Formula	Symmetry	Case	Method	Remark	Result	experimental value
LaPdGaN	P4/nmm	-	BEEF-vdW	-	electronic DOS in a window of about ±0.2 eV centered on the Fermi energy 0.346 states/eV per atom	-
SrLaAg2Sb2	P-3m1	-	vdW-DF-cx	-	electronic DOS in a window of about ±0.2 eV centered on the Fermi energy 0.379 states/eV per atom	-
CdHg2In3Sb3O3	Cm	-	r2SCAN+rVV10	doubtful	mh* (harmonic average over directions) 0.296 m₀	-
Pt₃Ni₂Au	P4/mmm	at 2.5 GPa	EAM (force field)	-	min. optical phonon freq. at Γ (imag. as negative) 54.56 cm⁻¹	-
CsLi₂BiBr₆	R3̄	-	r2SCAN+D3(BJ)	-	static dielectric constant ε0 8.9	-
PdAl4Si	I41/amd	-	PBEsol	-	intrinsic resistivity at 300 K 22.7 uOhm cm	-
Pb3Se2Te	C2/c	-	LDA	-	theoretical band gap 0.39 eV	-
Ta₄V₃	P6/mmm	-	r2SCAN	-	electronic DOS in a window of about ±0.2 eV centered on the Fermi energy 0.944 states/eV per atom	-
YbPdAu₄	F4̄3m	-	r2SCAN	doubtful: two programs disagree under PBEsol	electronic DOS in a window of about ±0.2 eV centered on the Fermi energy 2.251 states/eV per atom	-
NbWVC₃	Amm2	-	r2SCAN	-	enthalpy of formation -0.18 eV/atom	-
Ni2B	I4/mcm	+2% biaxial strain in the (001) plane, other dimensions held	LAK	-	electronic DOS in a window of about ±0.2 eV centered on the Fermi energy 0.635 states/eV per atom	-
AlB2-type hafnium diboride	P6/mmm	-	r2SCAN	-	300 K lattice-scattering resistivity in the basal plane 4.688 uOhm cm; phonon contribution to the c-axis resistivity at room temperature 5.698 uOhm cm; dimensionless electron–phonon coupling λel-ph 0.134; electronic mean free path at room temperature 45.80 nm	resistivity = 10 μΩ cm
SrIn₂I₄	C2/m	-	LDA	-	electron effective mass 0.38 m₀	-
ordered MgSn₀.₅Ge₀.₅P₂	I4̄	-	r2SCAN	-	volume per atom 23.4 Å³ per atom	-
InAl4SbAs4	R3m	+1% biaxial strain in the (11-20) plane	HSEsol+SOC	-	theoretical band gap 1.06 eV	-
Cu₂HgSnS₂Te₂	C2	-	r2SCAN	-	enthalpy of formation -0.28 eV/atom	-
AuNi₂Zn	I4̄m2	-	PET-OMat-S (machine-learned potential)	-	min. optical phonon freq. at Γ (imag. as negative) 118.3 cm⁻¹	-
YSeO	Cmce	-	r2SCAN+D3(BJ)	-	theoretical band gap 0.49 eV	-
ordered In₀.₆Ga₀.₄As₀.₂P₀.₈	R3m	-	OFR2	doubtful: it includes the strain energy of another functional's geometry	enthalpy of formation -0.32 eV/atom	-
Ca₂IrRhN₂	Pmmm	on the lattice of Sr2IrRhN2	vdW-DF	without LO-TO splitting	highest Γ-point phonon frequency 811 cm⁻¹	-
La₂PdCuZn₄	Amm2	-	vdW-DF2	-	electronic DOS in a window of about ±0.2 eV centered on the Fermi energy 0.613 states/eV per atom	-
Ni₃Co₄Ge₂	P3̄m1	-	PBEsol	-	mass per unit volume 9.433 g/cm3; average nearest-neighbor distance 2.370 Å; lattice constant a 3.950 Å; unit-cell parameter c 7.257 Å; mean distance between the nickel site and the 8 closest atoms 2.419 Å	-
NaSrBi	F4̄3m	-	PBEsol+D3	without LO-TO splitting	highest Γ-point phonon frequency 143 cm⁻¹	-
Ti3VNiZn	Imm2	-	BEEF-vdW	-	volume per atom 15.0 Å³ per atom	-
ordered SrZn₁.₅Cd₀.₅O₃	C2	-	HISS+SOC	without LO-TO splitting	highest Γ-point phonon frequency 658 cm⁻¹	-
Hf₂ZnAl₃	R3̄m	-	PBEsol	-	min. optical phonon freq. at Γ (imag. as negative) 115.3 cm⁻¹	-
AlBN₂	R3m	+0.75% shear strain between [1-100] and [0001]	G0W0+BSE	-	RI at 589 nm (incl. excitons) 2.232	-
GaAl₂PAs₂	I4̄m2	-	LDA	doubtful	electron effective mass 0.16 m₀	-
HfPtZnCu	I4̄m2	-	MVS	-	electronic DOS in a window of about ±0.2 eV centered on the Fermi energy 0.429 states/eV per atom; ⟨vF⟩ 4.823 10⁵ m/s	-
Ca₃ZnO₄	Pm	-	r2SCAN+D3(BJ)-ATM	without LO-TO splitting	highest Γ-point phonon frequency 525 cm⁻¹	-
Pb₃Zr₂HfO₉	P3m1	-	PBEsol	-	stiffness matrix element C13 84.08 GPa; stiffness matrix element C33 186.6 GPa; stiffness matrix element C44 46.52 GPa; Hill-averaged Poisson ratio 0.312; longitudinal sound velocity vl (polycrystalline) 4.918 km/s; polycrystalline shear wave velocity 2.570 km/s	-
Fe₂Ga₂S₅	P3̄m1	+1.2% uniaxial strain along [11-20]	rVV10	not the ground state	volume per atom 19.4 Å³ per atom	-